Simulation summary

- Na₂Al(OH)₄Cl (P4/nmm, #129), p-type conduction: HSE06 + SOC Seebeck coefficient at 600 K (doping 1e+18 per cm³) 766 μV/K, Seebeck coefficient at 600 K (doping 1e+19 per cm³) 568 μV/K, Seebeck coefficient at 600 K (doping 1e+20 per cm³) 370 μV/K, Seebeck coefficient at 600 K (doping 1e+21 per cm³) 175 μV/K
- molybdenum dinitride (P6₃/mmc, #194), free carriers (electrons): r2SCAN + SOC (remark: The undoped crystal's own electrons and holes change the coefficient by 10 μV/K or more up to 10¹⁸ per cm³ at 900 K, and the second set's often at heavier doping and lower temperature too. Those values hang on the gap, and on giving electrons and holes the same relaxation time. r2SCAN usually makes a gap too narrow. HSE06 gives these bands a gap of 1.50 eV) Seebeck coefficient at 600 K (doping 1e+18 per cm³) -774 μV/K, Seebeck coefficient at 600 K (doping 1e+19 per cm³) -577 μV/K, Seebeck coefficient at 600 K (doping 1e+20 per cm³) -382 μV/K, Seebeck coefficient at 600 K (doping 1e+21 per cm³) -201 μV/K